Computed values

crystal & system & method & remark & E$_{vac}$ − E$_F$ [eV] \\
\hline
Pt$_3$GeBi$_5$ & slab cut parallel to the (10-10) plane, ~11 Å thick, indexed on the ordered crystal's axes, outermost Bi replaced by As & HISS+SOC & doubtful: this k-mesh is coarse for a metal & 5.00 \\